Simulation summary

r2SCAN meta-GGA run on orthorhombic Sc3Cu9Ga2 [Immm, orthorhombic] finished: atomic volume = 14.5 Å³/atom